* MgCoO2 (P3m1): WC (remark: not the ground state) largest on-site spin moment 2.381 μB